Calculated properties

- SrPb3Te4 (Pm-3m): PBE (remark: doubtful) mixing enthalpy with respect to Fm-3m SrTe and Fm-3m PbTe 8.357 meV atom⁻¹
- SrPbTe2 (P4/mmm, #123): LDA (remark: doubtful: it includes the strain energy of another functional's geometry) mixing enthalpy with respect to Fm-3m SrTe and Fm-3m PbTe 24.47 meV atom⁻¹